Computed values

pristine Cu(111), reaction Hf(OtBu)4 → C16H35HfO4* + H* (by C-H scission; Hf(OtBu)4 = tetrakis(tert-butoxo)hafnium) at a full inhibitor layer of aniline (bound by aniline → C6H6N* + ½ H2; 5.4 per nm²), surface cell area 1.48 nm²
functional: r²SCAN+rVV10
remark: not checked against measurements; a surface atom is drawn up, over an unknown barrier; from a constrained structure, not a true saddle
transition-state energy (relative to the separated reactants): 2.98 eV
activation barrier (from the adsorbed state): 3.70 eV
shift of the transition-state energy by the inhibitor (inhibited less uninhibited surface, each at its best site): 3.32 eV

RhF₂* + H* → RhF* + HF* on Si-terminated RhSi(011) (MnP-type, b < a < c)
functional: harmonic transition-state theory on optB88-vdW//rev-vdW-DF2
remark: the same calculation in rev-vdW-DF2 missed its lab check on barriers; a bond is so stretched that an adsorbate may be little more than its pieces; the saddle is only one stage's, and another may be higher; DFT didn't follow the whole path; a reactant or product has no intact minimum
log10 of the backward rate constant in s⁻¹ (300 °C, per site at unit coverages): 9.5

the reaction Nb(CO)4* → Nb(CO)3* + CO* on Si-terminated NbSi2(10-12)
functional: harmonic transition-state theory on r²SCAN+rVV10//rev-vdW-DF2
remark: the same calculation in rev-vdW-DF2 missed its lab check on barriers; the surface itself rearranges
log10 of the forward rate constant in s⁻¹ (200 °C): 7.0
log10 of the forward rate constant in s⁻¹ (300 °C): 8.2
log10 of the forward rate constant in s⁻¹ (400 °C): 9.1

Σ5 (001) twist grain boundary in CsCl-type IrAl
functional: r²SCAN
remark: a lower structure may exist
radius of the largest interstitial hole, to the nearest nucleus: 2.10 Å

4H-SiC, Sb(Si), polytype 4H, site Si_h, q = +1, N_def = 1E20 cm^-3, carrier scattering excluded, direction-averaged
functional: r²SCAN + T-matrix and Boltzmann transport
remark: this method missed its lab check on dopants that give free carriers; the defect's scattering is probably a little low
lattice thermal conductivity at 300 K (free paths limited by boundaries to 20 nm): 25.6 W/(m K)
lattice thermal conductivity at 300 K (free paths limited by boundaries to 100 nm): 54.0 W/(m K)
lattice thermal conductivity at 300 K (free paths limited by boundaries to 1000 nm): 87.2 W/(m K)

α-quartz GeO2 (P3121), interstitial H, charge 0, spin 1/2, about C1 symmetry, nucleus: Ge with 3 O at 1.78 to 1.82 Å, with the most spin
functional: PBEsol on HSE06 geometries
remark: this charge is never the stable one
net spin on the atom (in its Voronoi cell): 0.376 electrons

Si(111):H (1 H per top Si), etch step (*Si)GeI3 → *SiI + GeI2(g) (GeI2 leaving), cell area 1.15 nm²
functional: r²SCAN+rVV10
remark: its k-points omit Γ, so the gap may be too wide
lowest unoccupied level of the slab (after the step, with any gaseous product gone, relative to vacuum): -3.79 eV

pseudomorphic Ir on bare TaC(100), 3 monolayers
functional: r²SCAN+rVV10
work function: 4.68 eV
shortest distance from the first layer to substrate C: 1.99 Å
Bader charge per atom of the first layer: -0.20 e
magnitude of the top layer's Hirshfeld spin moment per atom: 0.00 μB
top layer's d-band centre relative to the Fermi level: -2.19 eV

gas-phase reaction ZnCl2(PMe3) → ZnCl2 + PMe3
functional: ωB97M(2)//PBE0-D3(BJ)
remark: not checked against measurements
bond dissociation enthalpy at 298 K: 97.1 kJ/mol

TiN (Fm-3m), vacancy-mediated Na diffusion, on the Ti sublattice, in a pair with one Ti vacancy
functional: r²SCAN
remark: this method missed its lab check
activation energy of diffusion at a fixed vacancy concentration: 3.80 eV

pristine Ru(0001), reaction HfCp(NMe2)3 → Hf(C5H5)(NMe2)2* + NMe2* (HfCp(NMe2)3 = (cyclopentadienyl)tris(dimethylamido)hafnium) at a full inhibitor layer of butanal (bound by butanal → C4H7O* + ½ H2; 3.8 per nm²), surface cell area 1.57 nm²
functional: optB88-vdW//r²SCAN+rVV10
remark: not checked against measurements
reaction energy (from the separated reactants to the adsorbed products): 0.96 eV

amorphous In-Zn oxide (In:Zn = 1:1), O atom (bonded to 3 In and 1 Zn; 3.63 Å from the defect) at interstitial H (charge +1; as a hydroxyl; nearest metals Zn at 2.3 Å, Zn at 2.5 Å, In at 2.7 Å, Zn at 2.7 Å and In at 2.9 Å)
functional: r²SCAN
remark: not checked against measurements; a learned potential made the glass; includes a lasting rearrangement of the glass; without the cell's charged background, about 0.2 eV higher per unit of positive charge; with the core hole its sign may differ
initial-state O 1s binding-energy shift (relative to its element's mean in the defect-free film): 0.17 eV
initial-state O 1s binding-energy shift (relative to the same atom without the defect): -0.07 eV

Al2O3, recoiling O atom, corundum structure, bonded to 4 Al, 190-atom cell at 0 K, kicked along [1 -0.64 -0.36 -0.5], 54° from pointing at a bonded neighbour, on a line that passes 0.7 Å from the O atom 2.6 Å ahead, one trajectory after a recoil of 32.6 eV
functional: r²SCAN molecular dynamics
distance of the struck atom from its site (at 27.57 fs): 3.52 Å
distance of the struck atom from its site (at 42.26 fs): 3.82 Å
distance of the struck atom from its site (at 63.42 fs): 3.47 Å
distance of the struck atom from its site (at 94.04 fs): 2.51 Å
distance of the struck atom from its site (at 139.54 fs): 2.55 Å
distance of the struck atom from its site (at 210.79 fs): 2.71 Å

In-Ga-Zn oxide (amorphous, 1:1:2 metal atomic ratio), Ga atom (bonded to 5 O; to 4 O without the defect; 3.75 Å from the defect) at an O vacancy (charge +2; the missing O was bonded to 2 Ga and 1 Zn; nearest metals Zn at 1.9 Å, Ga at 2.2 Å, Zn at 2.5 Å, Zn at 2.6 Å and Ga at 2.9 Å)
functional: r²SCAN
remark: such values missed their lab check; a learned potential made the glass; includes a lasting rearrangement of the glass
quadrupole coupling C_Q of ⁷¹Ga: 17.4 MHz
field-gradient asymmetry η: 0.59

an O vacancy near the interface of HfO2/SiO2 on Si(110), 4.8 Å into the amorphous HfO2 from interface 2, the first interface of SiO2 with HfO2, at a site bonded to 3 Hf, Fermi level at the VBM of Si, against O2 molecules
functional: HSE
remark: one site in one model; not checked against measurements
formation energy (charge +1): 5.22 eV
formation energy (charge 0): 6.46 eV

clean Cu(111) vs. methylated amorphous SiO₂ as a proxy for SiOCH, with Si-CH₃ and OH densities of 2.8 and 1.4 nm⁻², initial uptake of (diisopropylamino)silane after the inhibitor butanethiol (100 Pa; a layer with a one-molecule gap in each cell wherever it stays), 10 Pa precursor partial pressure
functional: transition-state theory on optB88-vdW//r²SCAN+rVV10 (no better than guessing on published processes)
remark: r2SCAN+rVV10 missed its lab check on sticking probabilities; first steps on ideal surfaces, not a film's selectivity; one patch of a glass that a learned potential made; the slab may have a lower form; this approach missed its lab check on selectivity; uptake on Cu(111) may be too high
log10 of the uptake rate on Cu(111) over that on SiOCH (150 °C): -26.4
log10 of the uptake rate on Cu(111) over that on SiOCH (250 °C): -21.2

α-cristobalite SiO2(101) with 2.4 OSiMe3 and 2.4 OH per nm², Al atom (bonded to 2 C and Cl, and to O of the surface) of intact adsorbed AlMe2Cl, coverage 0.61 per nm²
functional: r²SCAN ΔSCF on r²SCAN+rVV10 geometries
remark: not checked against measurements; one of several forms of this termination
core-level Al 2p3/2 binding-energy shift (relative to Al bonded to 2 C and Cl in gaseous AlMe2Cl): -2.08 eV
initial-state part of the Al 2p3/2 shift (relative to Al bonded to 2 C and Cl in gaseous AlMe2Cl): -1.06 eV
final-state (screening) part of the Al 2p3/2 shift (relative to Al bonded to 2 C and Cl in gaseous AlMe2Cl): -1.02 eV

AlCl* on Co(0001), supercell area of 0.85 nm²
functional: rev-vdW-DF2
remark: not checked against measurements; lies above a mixture of thinner and denser layers in rev-vdW-DF2
mean adsorption energy per adsorbate (negative if bound) (3.5 per nm²): -2.73 eV
mean adsorption energy per adsorbate (negative if bound) (4.7 per nm²): -2.77 eV

BN (F-43m), Shockley partial of 30° character, Burgers vector 1/6⟨112⟩, line along ⟨110⟩, glide plane (111), core structure: shuffle set, without the glide set's core column, dipole array with cores 12 Å apart
functional: HSE06 on r²SCAN geometries
remark: not checked against measurements
line energy (core, elastic and stacking fault parts, mean of the B and N cores): 2.531 eV/Å

Al(N(CH3)2) adsorbed on Al-terminated RuAl(100)
functional: rev-vdW-DF2
remark: this method missed its lab check
formation energy (against Al(s), CH4(g), NH3(g) and H2(g)): 1.18 eV

amorphous InGaZnO₄ (a-InGaZnO₄), O atom (neighbours Ga at 1.86 Å (which has 4 O), Zn at 1.97 Å (3 O), In at 2.06 Å (5 O); 2.23 Å from the defect) at an O vacancy (charge 0; the missing O was bonded to 2 Ga and 1 Zn; nearest metals In at 2.1 Å, Zn at 2.1 Å, Ga at 2.2 Å, Ga at 2.9 Å and In at 3.2 Å), broadened by 1 eV, energy scale aligned to the experimental peak of ZnO
functional: r²SCAN with half a core hole
remark: such values missed their lab check; a learned potential made the glass
onset of the O K-edge absorption (where the cross-section reaches 0.25 Mb): 531.50 eV
centroid of the O K-edge absorption (over 528 to 548 eV): 538.34 eV
peak energy of the O K-edge absorption (1st of 3 peaks): 533.7 eV
peak energy of the O K-edge absorption (2nd of 3 peaks): 536.7 eV
peak energy of the O K-edge absorption (3rd of 3 peaks): 545.9 eV

the reaction MoOF* → MoF* + O* on Mo(321)
functional: harmonic transition-state theory on r²SCAN+rVV10//rev-vdW-DF2
remark: the same calculation in rev-vdW-DF2 missed its lab check on barriers
log10 of the forward rate constant in s⁻¹ (200 °C): 6.8
log10 of the forward rate constant in s⁻¹ (300 °C): 8.0
log10 of the forward rate constant in s⁻¹ (400 °C): 8.9
log10 of the backward rate constant in s⁻¹ (300 °C, per site at unit coverages): 6.7

tBuNH2 adsorbed on bare C54-TiSi2(001), coverage 0.64 per nm², intact
functional: rev-vdW-DF2
remark: the thin slab distorts; the surface is metastable, as it has a lower form
shortest bond from adsorbate N to surface Ti: 2.29 Å

Ca-substituted TiO₂ in the brookite phase (1 Ca replacing Ti, 1 O vacancy, 8-f.u. cell), lowest-energy configuration found, zero stress
functional: GGA-PBEsol
remark: the same calculation in r2SCAN+rVV10 missed its lab check; the brookite cell is partly reconstructed; these methods wrongly put other TiO2 phases below rutile; the brookite cell's phonons weren't tested
energy relative to the rutile phase: -44.9 meV per formula unit

amorphous In-Ga-Zn oxide (In:Ga:Zn = 1:3:2), O vacancy (charge +1; the missing O was bonded to 2 Ga and 1 Zn; nearest metals Ga at 1.9 Å, Zn at 2.0 Å, Ga at 2.2 Å, Ga at 3.7 Å and Zn at 3.9 Å)
functional: HSE
remark: not checked against measurements; a learned potential made the glass
energy relative to the mean of the two neighbouring charge states (positive if this form is never stable): 1.29 eV

pristine CoSi₂(111) terminated by a complete Si–Co–Si triple layer, C atom (bonded to 3 H and C; C-C 1.52 Å) of intact adsorbed acetylacetone (enol), surface concentration Γ = 0.91 nm⁻²
functional: r²SCAN on r²SCAN+rVV10 geometries
Bader charge of C (ground state): -0.01 e
Bader charge of C (with the core hole, counting its charge): -1.12 e
adsorbate's gain of Bader electrons with the core hole (which overstates the charge transfer): 0.53

gaseous NCl2, name: nitrogen dichloride
functional: ωB97M-V without VV10//ωB97X-D3(BJ)
remark: not checked against measurements
mean static electronic polarizability: 6.10 Å³

rocksalt SnP (Fm-3m)
functional: r²SCAN + spin-orbit coupling
remark: not checked against measurements
Fermi surface area summed over both spins: 33.3 Å⁻²
mean Fermi velocity: 14.5 ×10⁵ m/s
density of states at the Fermi level: 0.306 states/(eV atom)

NiSi (Pnma), freestanding 0.67 nm thick membrane with (010) surface orientation, made, 4 ML thick
functional: r²SCAN
density of states at the Fermi level: 0.357 states/(eV atom)

wurtzite ZnO with an oxygen vacancy at a 180° domain wall on the (21-30) plane, IDB* structure, kink-kink separation 2.5 cells, kink-mediated wall motion using the existing kinks, defect charge state q = 0, areal density 1/(89 Å²) on the wall
functional: LDA on r²SCAN+rVV10 geometries
remark: not checked against measurements
binding energy to the wall (positive if they attract): 0.108 eV
size of its energy difference between the two domains: 0.001 eV

gas-phase reaction CuI → Cu + I
functional: ωB97M(2)//PBE0-D3(BJ)
remark: not checked against measurements
reaction enthalpy at 298 K: 276.4 kJ/mol

wurtzite-structure GaN with 4.17% of its cation sites occupied by Lu, stress-free, Ga₄₆Lu₂N₄₈ SQS supercell, one configuration
functional: r²SCAN
remark: not checked against measurements
static permittivity perpendicular to c (at fixed strain): 9.76
static permittivity along c (at fixed strain): 10.85